cubic spinel Ge3N4 by HSE06 => volume 9.8 Å³ per atom
InYTe3 (C2/m) by G0W0 with spin-orbit coupling => calculated band gap 1.29 eV
TiBaN2 (Cmce) by r2SCAN => density 4.97 g/cm³, energy above competing phases 21 meV/atom, cohesive energy 5.57 eV/atom
Ga3Cu5La2 (Ibam) by r2SCAN => volume 18.0 Å³ per atom